{"formula": "Sr2BN2Br", "sg": "R-3m", "xc": "revTPSS", "calculated minimum direct energy gap [eV]": 2.995}
{"formula": "Hf2InN", "sg": "P63/mmc", "xc": "revTPSS", "N(E) within ~0.2 eV of EF [states/eV per atom]": 0.351}
{"formula": "Zn2Sn", "sg": "Fm-3m", "xc": "WC", "N(E) within ~0.2 eV of EF [states/eV per atom]": 0.245, "Fermi velocity averaged over the Fermi surface [10⁵ m/s]": 11.40, "elastic modulus C11 [GPa]": 45.70, "elastic modulus C12 [GPa]": 56.68, "elastic modulus C44 [GPa]": 2.65}
{"formula": "In7As2Sb5", "sg": "R3m", "case": "uniaxial [11-20] strain of +0.75%", "xc": "r²SCAN", "strain energy Es [meV atom⁻¹]": 0.315, "σ_uniaxial (tensile > 0) [GPa]": 0.429}
{"formula": "LiCa2AgBr6", "sg": "R3", "xc": "PBEsol", "lowest optical phonon frequency at Γ (imaginary shown as negative) [cm-1]": 44.74, "ε∞ (isotropic average)": 3.728, "n∞ (orientational average)": 1.931, "birefringence Δn (ne − no)": 0.003}
{"formula": "IrO3", "sg": "R-3c", "xc": "HSE06", "calculated Eg [eV]": 0.00}
{"formula": "LaCu2Sn3", "sg": "P6/mmm", "xc": "PBEsol", "ρ [g/cm^3]": 7.817, "average nearest-neighbour interatomic distance [angstrom]": 2.839, "length of lattice vector a [angstrom]": 6.100, "cell parameter along the c axis [angstrom]": 4.101, "mean distance d_avg of the 8 nearest atoms from the Sn site [angstrom]": 2.876}
{"formula": "HfSnS2Se2", "sg": "P-3m1", "case": "biaxially strained by -0.5% in the (0001) plane", "xc": "rev-vdW-DF2", "remark": "without LO-TO splitting", "maximum zone-center phonon frequency (no LO-TO splitting) [cm-1]": 336}